DFT-HSE06 gives substitutional N on an O site near the amorphous SiO₂/amorphous InGaZnO₄ interface (layer: amorphous InGaZnO₄, distance from interface 1: 3.0 Å, bonded atoms: 1 Ga + 1 In + 2 Zn) (remark: one site in one model; a metastable level; the glass itself may hold the carrier; includes a wider rearrangement of the stack; not converged with the cell's size; its depth differs with its charge; this method missed its lab check; includes rebonding) an unrelaxed trap level (0 → +1, initial-state geometry) above the valence band top of amorphous InGaZnO₄ of 0.09 eV, a Franck-Condon shift in the final state of the 0 → +1 charge transition of 2.44 eV and a ΔQ (+1/0) of 15.3 amu^½ Å.

DFT-HSE06 predicts that Al on Ga's site near the interface of amorphous Al2O3 on amorphous InGaZnO4 (0.3 Å into the amorphous InGaZnO4 from interface 2, at a site bonded to 5 O) (remark: one site in one model; a metastable level; this method missed its lab check; includes rebonding) has an unrelaxed trap level (+1 → 0, initial-state geometry) above the valence band top of amorphous InGaZnO₄ of 3.24 eV, a Franck-Condon shift in the final state of the +1 → 0 charge transition of 1.90 eV and a ΔQ (+1/0) of 14.4 amu^½ Å.